Computed values

rhombohedral BiSbSTe₂ (R3m), two-dimensional (2D) nanosheet, thickness 1 layer by LDA+SOC => mean electron effective mass 0.08 m_e
cubic CuIrBeLi (F-43m) by r2SCAN+rVV10 => density of states within about 0.4 eV of the Fermi level 0.248 states/eV per atom
rhombohedral GeSb₂S₄ (R3m) by B3LYP => calculated widest gap near the Fermi level 0.656 eV, calculated gap between filled and empty levels 0.656 eV
hexagonal ZnMg₂ (P-62m), (10-10) facet, 9.3 Å thick film by PBE => work function 3.60 eV
rock-salt PbSe (Fm-3m), (110) surface, 8.8 Å film by HSE06 => ionization energy 5.13 eV
monoclinic gallia, (100) facet, 18.2 Å thick film by PBEsol => calculated band gap 1.92 eV; vs experimental value: bulk Ga2O3 (β, C2/m): optical gap 4.7 eV (single crystal, (100) face, UV transmission)
GeYSbTe4, sheet by r2SCAN (remark: doubtful) => electron affinity 3.54 eV
tetragonal FeNi (P4/nmm), (110) facet, 7.0 Å thick film by PBE => net magnetic moment 1.70 μB/atom
rhombohedral Cd₃MgS₂Te₂ (R3m) by PBEsol => lattice constant a 4.339 Å, lattice constant c 42.51 Å, density 4.894 g/cm³, mean distance to the nearest neighbour 2.595 Å, shortest distance between two atoms 2.433 Å
tetragonal Ta₂HfC₃ (I4/mmm), (001) facet, 20.2 Å thick film by r2SCAN => work function 3.51 eV
Pt (platinum), (111)-oriented slab, ≈14 Å thick, Pt → Cu substitution at the outermost Pt sites by PBEsol => density of states within about 0.2 eV of the Fermi level 1.163 states/eV per atom
trigonal Ga₂In₄As₅Sb (P3m1), point defect Sb_As× (site 1 of 5), 36-atom supercell, referenced to the pure elements by r2SCAN (remark: doubtful: it includes the strain energy of another functional's geometry) => formation energy 0.06 eV
orthorhombic ordered Si₀.₅Sn₀.₅ (Ama2), (100) facet, H-terminated 6.3 Å slab by r2SCAN+rVV10 => ionization energy 4.93 eV
triclinic ordered Hf₀.₅Zr₀.₅N (P-1), point defect Hᵢ×, 32-atom supercell, referenced to the pure elements by rev-vdW-DF2 (remark: doubtful: it includes the strain energy of another functional's geometry) => formation energy 1.20 eV
monoclinic ordered MoS₀.₅Se₁.₅ (P2/m) by PBE+D3(BJ) => volume 19.1 Å³/atom
Mg2ZnO3 (P-3m1), neutral O vacancy (next to 3 Mg and 3 Zn), 24-atom cell, from the pure elements by r2SCAN => formation energy 5.79 eV